Simulation summary

Task: estimate the r²SCAN result for Pd diffusing along the Σ11 (113)[11̄0] STGB of fcc Rh (remark: this method missed its lab check).
Answer: migration energy of the substitutional palladium–rhodium vacancy complex along [11̄0] 1.00 eV and migration energy of the substitutional palladium–rhodium vacancy complex along [332̄] 1.91 eV